First-principles data

| Formula | Case | Method | d(H–H) at the saddle point for the bond being cleaved [Å] | Rigid-slab imaginary frequency at the first-order saddle point, given as a positive number [cm⁻¹] | Total net Bader charge of the adsorbed species in the TS geometry [e] | ZPE difference between transition state and initial state [eV] |
|---|---|---|---|---|---|---|
| surface dissociation step H<sub>2</sub>(ad) → 2 H(ad) on molybdenum(321) with a pre-existing hydrogen coverage of 13.5 atoms per nm² | lateral cell area: 1.11 nm² | rev-vdW-DF2 | 1.14 | 796 | -0.35 | -0.09 |